DFT results

* YScMg$_6$ (No. 123): PET-MAD-S 1.6 (machine-learned potential) elastic tensor component C$_{44}$ 39.67 GPa, ν$_{VRH}$ 0.310, speed of sound (longitudinal, polycrystalline) 5.215 km s⁻¹, aggregate shear-wave velocity V$_S$ 2.735 km s⁻¹, θ$_D$ from elastic constants 314.1 K
* C$_{12}$H$_{10}$Cl$_2$CdN$_2$O$_4$ (No. 2): rVV10 lowest ω$_{opt}$(Γ) (< 0 if imaginary) 24.44 cm^-1
* InS$_2$ (No. 164): GW (G0W0@PBE) calculated band-gap energy 0.0 eV
* Hf$_3$Ru$_4$Al (No. 166): DFT-HSE06 calculated band-gap energy 0.0 eV
* As$_4$Se$_5$ (No. 11): PET-OMat-S+D3(BJ) (machine-learned potential) K$_0$ 15 GPa
* antifluorite K2ReCl6 (Fm-3m): DFT-r2SCAN (remark: not the ground state) formation energy -1.6 eV/atom [experiment: formation enthalpy -1310.4 kJ/mol (298 K)]
* TaTi3Co12 (Immm): DFT-PBEsol density of states within about 0.4 eV of the Fermi energy 1.282 states/eV per atom, spin polarization near the Fermi level -40.27 %, max. atomic spin moment m$_s$ 1.212 μ_B
* Hf5In2N3 (R-3m): DFT-PBEsol atomic volume 15 Å³ per atom
* CoPd$_2$RuGe$_8$ (No. 5): PET-OMat-S (machine-learned potential) lowest ω$_{opt}$(Γ) (< 0 if imaginary) 71.77 cm^-1
* VZrS$_2$Se$_2$ (No. 164), pressure: 3 GPa: revTPSS (remark: doubtful: the average over energy may be far from the value at the Fermi level itself, and can even change the other way) density of states within about 0.2 eV of the Fermi energy 0.330 states/eV per atom, spin polarization near the Fermi level 50.81 %
* Ti$_3$VN$_4$ (No. 65), -1.5% isotropic strain within the (001) plane: DFT (LDA) density of states within about 0.2 eV of the Fermi energy 0.472 states/eV per atom
* AlNbO4 (Cmcm): DFT-PBEsol (remark: doubtful: two programs disagree under PBEsol) conduction-band effective mass 2.08 m₀
* MnFeHfSn$_2$ (No. 119): DFT-PBEsol (remark: without LO-TO splitting) top zone-centre optical mode 247 cm^-1
* InSbSSe$_2$ (No. 156): rev-vdW-DF2 lowest ω$_{opt}$(Γ) (< 0 if imaginary) 39.37 cm^-1, onset energy of strong light absorption (abs. coeff. 10/μm) 1.501 eV, R at 589 nm 43.91 %, refractive index at a wavelength of 589 nm 3.938, extinction coefficient k at 589 nm 1.924, refractive index at a wavelength of 193 nm 1.194
* C$_2$H$_{18}$CdN$_2$O$_{12}$S$_2$ (No. 2), pressure: 1 GPa: DD-RSH-CAM+SOC calculated band-gap energy 10.0 eV
* CuS$_2$O$_7$ (No. 2), pressure: 9 GPa: LDA+U net spin moment 0.1 μ_B/atom
* Cu$_2$InAlS$_2$Se$_2$ (No. 1), pressure: 6 GPa: PBEsol+D3(BJ) conduction-band effective mass 0.13 m₀
* Bi$_2$GaS$_4$I (No. 12): PET-MAD-S 1.6 (machine-learned potential) (remark: without LO-TO splitting) top zone-centre optical mode 332 cm^-1
* Mg$_2$Cd$_5$Te$_7$ (No. 160): PET-MAD-S 1.6 (machine-learned potential) formation energy -0.7 eV/atom
* Nb$_5$Mo (No. 164): DFT (LDA) calculated band-gap energy 0.0 eV
* Ag2ZnSiS4 (Pc): GLLB-SC conduction-band effective mass 0.23 m₀
* SrCuZnAs$_2$ (No. 119): PET-MAD-S 1.6 (machine-learned potential) formation energy -0.7 eV/atom
* SrSn$_3$Ti$_4$O$_{12}$ (No. 38), pressure: 12 GPa: GW (G0W0@r²SCAN) calculated lowest direct bandgap 2.357 eV
* carbon suboxide (No. 64): DFT-r2SCAN (remark: doubtful) reciprocal of the direction-averaged inverse hole effective mass 2.761 m₀